{"compound": "tetragonal Sr2ZnGa4Ge3", "space_group": "#115", "method": "r2SCAN meta-GGA", "principal component of the electric field gradient at the strontium site [×10²¹ V/m²]": -0.81, "electric field gradient asymmetry η at the strontium nucleus": 0.05, "Sr NQCC (absolute value) [MHz]": 5.97, "frequency of the uppermost Sr NQR line [MHz]": 0.995, "principal component of the electric field gradient at the zinc site [×10²¹ V/m²]": -3.76, "electric field gradient asymmetry η at the zinc nucleus": 0.00}